Simulation summary

At the DFT-r2SCAN level, interfacial Ni in the Rh(111)/Ta-TaN(0001) coincidence interface (Ta-terminated TaN, WC structure type) (most favorable segregation site, 1 solute per 1.00 nm², supercell with 16:13 surface cells, rotation angle 13.9°, in-plane strains in TaN of 1.5% and 1.5%) (remark: an idealized interface, with no sites tried inside the TaN) shows a shortest Ni-Ta distance from the solute of 2.45 Å, a shortest Ni-Rh distance from the solute of 2.54 Å, a Bader charge of solute Ni of -0.06 e, a Hirshfeld-projected local moment on the Ni impurity atom of 0.00 μ_B and a V_Voronoi of the Ni solute of 13.4 Å3.